## La3Ni7Ag2 [No. 166]
DFT (r2SCAN) results
Drude plasma energy ħΩ_p: 2.64 eV
Fermi-surface rms average of vF: 2.72 ×10⁵ m/s
bulk resistivity × electron mean free path: 20.7 ×10⁻¹⁶ Ω m²
lowest Drude plasma frequency: 2.22 eV
Drude plasma energy (maximum over directions): 3.33 eV
best-axis ρλ: 13.9 ×10⁻¹⁶ Ω m²